First-principles data

Crystal  Symmetry  Functional  Result
Sr2Pt4CuAl3  #115  r2SCAN meta-GGA  Vzz(Sr) 1.55 ×10²¹ V/m²; ηQ(Sr) 0.82; absolute value of the nuclear quadrupole coupling constant of strontium 11.4 MHz; highest nuclear quadrupole resonance frequency of strontium 1.79 MHz; Vzz(Cu) 0.47 ×10²¹ V/m²; ηQ(Cu) 0.00
La5AgTe8  I-4  r2SCAN+rVV10  Vzz(Ag) 5.84 ×10²¹ V/m²; ηQ(Ag) 0.00